DFT results

Formula	Space group	Case	Theory	Distance between the Mo-Mo neighbours that the load stretches most (at 12.5% tensile strain) [Å]	Distance between the Mo-Mo neighbours that the load stretches most (at 13.5% tensile strain) [Å]	Distance between the Mo-Mo neighbours that the load stretches most (at 15% tensile strain) [Å]	Distance between the Mo-Mo neighbours that the load stretches most (at 17.5% tensile strain) [Å]
Mo	Im-3m	ordered Bi-for-Mo substitution (1 per 16 Mo sites), neutral Mo15Bi cell of symmetry Pm-3m, in tension along [100], other stresses relaxed	r2SCAN meta-GGA	3.782	3.827	3.897	4.002